At the LAK on r²SCAN geometries level, an O atom (bonded to 2 In and 1 Ga; 3.26 Å from the defect) at interstitial H (charge -1; as a hydroxyl; nearest metals In at 2.6 Å, In at 2.7 Å, In at 2.9 Å, Ga at 3.1 Å and In at 3.3 Å) in amorphous InGaZnO4 with a low mass density of 5.53 g cm⁻³ (remark: such values missed their lab check; a learned potential made the glass; metals trap two of the electrons, and in HSE06 such forms are almost never as stable as charge +1; the sign means little, as η is near 1) shows a ¹⁷O quadrupolar coupling constant C_Q of -4.09 MHz.